Simulation summary

Compound & Case & Functional & Remark & E$_{seg}$,min (from a bulk Cu substitutional site, negative if bound) [eV] \\
\hline
In segregated at the Σ5 (210)[001] symmetric tilt grain boundary in fcc Cu & Γ = 1/0.86 atoms/nm² & DFT-r2SCAN & this method missed its lab check & -0.85 \\